DFT results

compound & system & functional & remark & result \\
\hline
Nb-substituted 2H-WS2 (P63/mmc, 12.5% of the W sublattice, 2.3×10²¹ dopants/cm³) & layered bulk, neutral dopants in a periodic supercell, undoped r2SCAN+rVV10 lattice parameters, without SOC & TASK on r2SCAN+rVV10 geometries & not checked against measurements & energy of the conduction valley at 0.25 of the way from K to H relative to the band edge (undoped host) 0.022 eV \\
P-substituted 2H-MoSe2 (P63/mmc, 6.25% of the Se sublattice, 2.0×10²¹ dopants/cm³) & layered bulk, neutral dopants in a periodic supercell, undoped r2SCAN+rVV10 lattice parameters, without SOC & r2SCAN on r2SCAN+rVV10 geometries & not checked against measurements; its carriers are neither clearly free nor bound & energy of the conduction valley at 0.25 of the way from K to H relative to the band edge (undoped host) 0.179 eV; change on doping in the energy of the conduction valley at 0.25 of the way from K to H relative to the band edge -0.050 eV; depth of the valence valley at K below the valence band edge (undoped host) 0.323 eV \\
2H-MoSe2 (P63/mmc) with Br on 6.25% of the Se sites (2.0×10²¹ cm⁻³) & bulk layered crystal, periodic array of neutral dopants, at the undoped r2SCAN+rVV10 lattice, no spin-orbit coupling & r2SCAN on r2SCAN+rVV10 geometries & not checked against measurements & energy of the conduction valley at 0.25 of the way from K to H relative to the band edge (undoped host) 0.179 eV; change on doping in the energy of the conduction valley at 0.25 of the way from K to H relative to the band edge 0.204 eV; depth of the valence valley at K below the valence band edge (undoped host) 0.323 eV; change on doping in the depth of the valence valley at K below the valence band edge -0.037 eV \\
2H-WSe2 (P63/mmc) with a substitutional As_Se density of 5.0×10²⁰ cm⁻³ (1.56% of the Se sublattice) & layered bulk, neutral dopants in a periodic supercell, undoped r2SCAN+rVV10 lattice parameters, without SOC & r2SCAN on r2SCAN+rVV10 geometries & not checked against measurements & energy of the conduction valley at 0.25 of the way from K to H relative to the band edge (undoped host) 0.255 eV; change on doping in the energy of the conduction valley at 0.25 of the way from K to H relative to the band edge -0.004 eV; depth of the valence valley at K below the valence band edge (undoped host) 0.225 eV; change on doping in the depth of the valence valley at K below the valence band edge -0.024 eV \\
2H-WSe2 (P63/mmc) with a substitutional Nb_W density of 6.7×10²⁰ cm⁻³ (4.17% of the W sublattice) & layered bulk, neutral dopants in a periodic supercell, undoped r2SCAN+rVV10 lattice parameters, without SOC & r2SCAN on r2SCAN+rVV10 geometries & not checked against measurements & energy of the conduction valley at 0.25 of the way from K to H relative to the band edge (undoped host) 0.255 eV; change on doping in the energy of the conduction valley at 0.25 of the way from K to H relative to the band edge 0.021 eV; depth of the valence valley at K below the valence band edge (undoped host) 0.225 eV; change on doping in the depth of the valence valley at K below the valence band edge -0.042 eV \\
2H-MoSe2 (P63/mmc) with a substitutional As_Se density of 5.0×10²⁰ cm⁻³ (1.56% of the Se sublattice) & layered bulk, neutral dopants in a periodic supercell, undoped r2SCAN+rVV10 lattice parameters, without SOC & TASK on r2SCAN+rVV10 geometries & not checked against measurements & energy of the conduction valley at 0.25 of the way from K to H relative to the band edge (undoped host) 0.033 eV; change on doping in the energy of the conduction valley at 0.25 of the way from K to H relative to the band edge -0.001 eV; depth of the valence valley at K below the valence band edge (undoped host) 0.330 eV; change on doping in the depth of the valence valley at K below the valence band edge -0.034 eV \\
2H-WS2 (P63/mmc) with Br on 1% of the S sites (3.7×10²⁰ cm⁻³) & bulk layered crystal, periodic array of neutral dopants, at the undoped r2SCAN+rVV10 lattice, no spin-orbit coupling & r2SCAN on r2SCAN+rVV10 geometries & not checked against measurements; its carriers are neither clearly free nor bound & energy of the conduction valley at 0.25 of the way from K to H relative to the band edge (undoped host) 0.169 eV \\
2H-WS2 (P63/mmc) with a substitutional Nb_W density of 7.7×10²⁰ cm⁻³ (4.17% of the W sublattice) & layered bulk, neutral dopants in a periodic supercell, undoped r2SCAN+rVV10 lattice parameters, without SOC & TASK on r2SCAN+rVV10 geometries & not checked against measurements & energy of the conduction valley at 0.25 of the way from K to H relative to the band edge (undoped host) 0.022 eV; change on doping in the energy of the conduction valley at 0.25 of the way from K to H relative to the band edge 0.036 eV \\